1. Mg10Ge3O16 in #166, nonmagnetic calculation: r²SCAN ΔEf -2.69 eV/atom
2. Y2MnBBi in #3: r2SCAN+rVV10 ΔEf -0.63 eV/atom